r2SCAN molecular dynamics gives the recoil ejection of Cl from the surface of Si(100)-(2×1), with one Cl on each dimer atom (kick along the outward normal to the Cl atom, which has 1 Cl-Si bond to the surface and is outermost, 1.18 nm² cell at 0 K) (remark: not checked against measurements) an outward kinetic energy left to the Cl once it has escaped (estimated after a recoil of 5.107 eV) of 0.16 eV and an outward kinetic energy left to the Cl once it has escaped (estimated after a recoil of 5.99 eV) of 1.26 eV.